{"compound": "Y2Mo2O7 pyrochlore", "system": "-0.8% uniaxial strain along [001]", "method": "r²SCAN", "density ρ [g/cc]": 5.918, "average nearest-neighbor distance [Å]": 2.077, "shortest Y–neighbor distance in the first coordination shell [Å]": 2.222, "maximum distance from Y to its first-shell neighbors [Å]": 2.468, "mean lateral strain ε_lat [%]": 0.235}
{"compound": "LaMn2Al5", "space_group": "I4/mmm", "method": "r²SCAN", "density ρ [g/cc]": 4.418, "average nearest-neighbor distance [Å]": 2.717, "length of lattice vector a [Å]": 4.240, "c-axis length [Å]": 16.04, "mean La-site bond distance (CN = 12) [Å]": 3.113}
{"compound": "cubic LiZrNiIn", "space_group": "P-43m", "method": "r²SCAN", "density ρ [g/cc]": 6.767, "average nearest-neighbor distance [Å]": 2.644, "length of lattice vector a [Å]": 6.436}
{"compound": "Ca2Ti2O5", "space_group": "P4/mmm", "method": "r²SCAN", "density ρ [g/cc]": 3.905, "average nearest-neighbor distance [Å]": 2.092, "length of lattice vector a [Å]": 3.874, "c-axis length [Å]": 7.250, "average distance from the Ca site to its first coordination shell [Å]": 2.674}
{"compound": "Ti3Ir2NiZn2Si", "space_group": "Amm2", "method": "r²SCAN", "density ρ [g/cc]": 9.681, "average nearest-neighbor distance [Å]": 2.502, "length of lattice vector a [Å]": 2.960, "b [Å]": 12.21, "c-axis length [Å]": 7.076, "mean Zn-site bond distance (CN = 12) [Å]": 2.760}
{"compound": "tetragonal SrPt2AlGe", "space_group": "P4/nmm", "method": "r²SCAN", "density ρ [g/cc]": 9.750, "average nearest-neighbor distance [Å]": 2.696, "length of lattice vector a [Å]": 4.313, "c-axis length [Å]": 10.57, "mean Al-site bond distance (CN = 4) [Å]": 2.554}
{"compound": "ZnPbSi4N2", "space_group": "P-6m2", "method": "r2SCAN+rVV10", "density ρ [g/cc]": 5.269, "average nearest-neighbor distance [Å]": 2.251, "length of lattice vector a [Å]": 2.940, "c-axis length [Å]": 17.38, "mean Si-site bond distance (CN = 3) [Å]": 2.215}
{"compound": "rhombohedral SrRuNi3O8", "space_group": "R-3m", "method": "r²SCAN", "density ρ [g/cc]": 4.803, "average nearest-neighbor distance [Å]": 1.963, "length of lattice vector a [Å]": 5.779, "c-axis length [Å]": 17.67, "mean Sr-site bond distance (CN = 6) [Å]": 2.535}